At the PET-OMat-S (machine-learned potential) level, GeN2Zn (R-3m) shows a lowest optical phonon at the zone centre (negative if imaginary) of 87.16 cm⁻¹.
According to SevenNet-l3i5+D3(BJ) (machine-learned potential), ordered Ge0.2Si0.8C (R3m) has a lowest optical phonon at the zone centre (negative if imaginary) of 117.1 cm⁻¹.
At the SevenNet-l3i5 (machine-learned potential) level, CCdSeZr (P3m1) (-1% strain applied along the [0001] axis) shows a lowest optical phonon at the zone centre (negative if imaginary) of 69.21 cm⁻¹.
Measurements on Zr0.5Ti0.5O2 (Pbcn) find a refractive index of 2.2 (film, at 500 nm). At the GGA-PBE level, ordered Zr0.5Ti0.5O2 (P21212) ((010) biaxial strain, ε = -1.5%) shows a lowest optical phonon at the zone centre (negative if imaginary) of 96.04 cm⁻¹, a mean electronic relative permittivity of 6.252 and a long-wavelength refractive index (mean over directions) of 2.500.
According to SevenNet-0+D3(BJ) (machine-learned potential), rhombohedral LiNbO3 (R3c) (at p = 3 GPa) has a lowest optical phonon at the zone centre (negative if imaginary) of 138.7 cm⁻¹.
At the PBE+D3(BJ) level, BiIn (P4/nmm) (+2.4% strain applied along the [001] axis) shows a lowest optical phonon at the zone centre (negative if imaginary) of 50.57 cm⁻¹.
According to GGA-PBEsol, ordered Sn0.5Ge0.25Si0.25 (P-4m2) (at p = 3 GPa) has a lowest optical phonon at the zone centre (negative if imaginary) of 46.59 cm⁻¹.
According to GGA-PBEsol, Cu2Ni (Fm-3m) (remark: doubtful: differences from other cells or methods may come from unequal k-meshes, smearings or other settings) has a lowest optical phonon at the zone centre (negative if imaginary) of 190.5 cm⁻¹.
According to GGA-PBEsol, a sheet of MoSTe (in-plane ε_xx = ε_yy = +3%) has a lowest optical phonon at the zone centre (negative if imaginary) of 160.6 cm⁻¹.
According to MACE-MPA-0 (machine-learned potential), ordered Sn0.5Ge0.5 (P63mc) has a lowest optical phonon at the zone centre (negative if imaginary) of 48.47 cm⁻¹.
According to LAK, w-BN has a lowest optical phonon at the zone centre (negative if imaginary) of 494.5 cm⁻¹.
At the r2SCAN meta-GGA level, zircon-type LuO4V (I41/amd) (+4.5% strain applied along the [001] axis) shows a lowest optical phonon at the zone centre (negative if imaginary) of 87.95 cm⁻¹.
At the GFN1-xTB (tight binding) level, anatase O2Ti ([100]–[001] shear strain: +3%) shows a lowest optical phonon at the zone centre (negative if imaginary) of -105.7 cm⁻¹.
At the GGA-PBE level, C4PbSi3 (P3m1) shows a lowest optical phonon at the zone centre (negative if imaginary) of 90.56 cm⁻¹.
According to GGA-PBEsol, CrFe2Hf (P4/mmm) (-1.2% strain applied along the [001] axis) has a lowest optical phonon at the zone centre (negative if imaginary) of 105.9 cm⁻¹.
At the PET-MAD-S 1.6 (machine-learned potential) level, C3Ge2Sn5 (P3m1) shows a lowest optical phonon at the zone centre (negative if imaginary) of 25.43 cm⁻¹.
At the DFT-LDA level, theophrastite (H2NiO2) shows a lowest optical phonon at the zone centre (negative if imaginary) of 342.5 cm⁻¹.
At the PBE+D4 level, Sb2Se2Te (R-3m) ((0001) biaxial strain, ε = +2%) shows a lowest optical phonon at the zone centre (negative if imaginary) of 59.78 cm⁻¹.
At the GFN1-xTB (tight binding) level, ordered Sn0.25Si0.25Ge0.5 (P-4m2) (+1.2% strain applied along the [001] axis) shows a lowest optical phonon at the zone centre (negative if imaginary) of 28.36 cm⁻¹.
According to PET-OMat-S (machine-learned potential), CoH5LiSc (P4/nmm) has a lowest optical phonon at the zone centre (negative if imaginary) of 124.8 cm⁻¹.
According to PET-OMat-S (machine-learned potential), ordered AcZn0.5Hg0.5 (Fm-3m) has a lowest optical phonon at the zone centre (negative if imaginary) of 58.59 cm⁻¹.
According to GGA-PBEsol, a sheet of ordered MoS0.5Se1.5 (in-plane ε_xx = ε_yy = +0.75%) has a lowest optical phonon at the zone centre (negative if imaginary) of 113.9 cm⁻¹.
At the GGA-PBE level, tetragonal Si2W shows a lowest optical phonon at the zone centre (negative if imaginary) of 256.9 cm⁻¹.
At the PET-OMat-S+D3(BJ) (machine-learned potential) level, CdO3Zn2 (Cmc21) ((001)-plane biaxial strain: +3%, cell clamped out of plane) shows a lowest optical phonon at the zone centre (negative if imaginary) of 78.88 cm⁻¹.